VMoN2 (P-3m1)
functional: MACE-MPA-0 (machine-learned potential)
E_f: -0.7 eV/atom

Mn2CoNi9 (P-3m1)
functional: r²SCAN
E_f: -0.1 eV/atom

Ti5SnIn2O2 (I4/mmm)
functional: MACE-MPA-0 (machine-learned potential)
E_f: -1.0 eV/atom

Ta2WNbC4 (Cmmm)
functional: MACE-MPA-0 (machine-learned potential)
E_f: -0.4 eV/atom